DFT results

MnCo2ZnF8 (Pm) / HSEsol (remark: doubtful: it includes the strain energy of another functional's geometry) / Co3ZnF8–Mn3ZnF8 mixing energy (P2/m endmembers as reference) 1.955 meV atom⁻¹